Calculated properties

Crystal & System & Theory & Remark & Trap level E$_{t}$(+3/+1) above E$_{V}$ of monoclinic HfO$_{2}$ [eV] \\
\hline
an O vacancy with added H near the interface of monoclinic HfO2(001) on amorphous SiO2 & 0.5 Å into the monoclinic HfO2 from interface 2 & HSE06 hybrid DFT & one site in one model; the passivant doesn't stay bonded at the defect; includes a wider rearrangement of the stack; its depth differs with its charge; this method missed its lab check & 2.57 \\